Crystal & Symmetry & Case & Functional & Result & experiment \\
\hline
PbGe9 & R3m & - & MACE-MPA-0 (machine-learned potential) & lowest optical-branch frequency at the BZ center (negative for an imaginary mode) 32.44 1/cm & - \\
α-NaAlO$_2$ & - & [1$\bar{1}$00] axis strained by +1%, remaining dimensions unchanged & PBE & lowest optical-branch frequency at the BZ center (negative for an imaginary mode) 185.8 1/cm; relative permittivity ε$_r$ (electronic contribution, averaged over directions) 2.983; direction-averaged n(0) 1.727 & unstrained NaAlO2 (Pna21): refractive index = 1.566 (at 589 nm) \\
GaAl$_3$N$_4$ & P3m1, trigonal & uniaxially strained by +1.6% along [0001] & PET-MAD-S 1.6+D3(BJ) (machine-learned potential) & lowest optical-branch frequency at the BZ center (negative for an imaginary mode) 134.5 1/cm & - \\
PbZnTe$_2$ & P$\bar{4}$m2, tetragonal & - & PBEsol & lowest optical-branch frequency at the BZ center (negative for an imaginary mode) 30.19 1/cm & - \\
hcp Cu & P6$_3$/mmc, hexagonal & biaxial ε$_∥$ = -1.2%, (11$\bar{2}$0) plane & PBE & lowest optical-branch frequency at the BZ center (negative for an imaginary mode) 117.8 1/cm & - \\
Sn$_3$In & Pm$\bar{3}$m, cubic & - & MACE-MPA-0 (machine-learned potential) & lowest optical-branch frequency at the BZ center (negative for an imaginary mode) 25.95 1/cm & - \\
SrMgS$_2$ & R$\bar{3}$m, rhombohedral & uniaxially strained by +2% along [11$\bar{2}$0] & PBE & lowest optical-branch frequency at the BZ center (negative for an imaginary mode) 120.1 1/cm & - \\
PtPd2NiSi2 & P3m1 & - & PET-OMat-S (machine-learned potential) & lowest optical-branch frequency at the BZ center (negative for an imaginary mode) 92.55 1/cm & - \\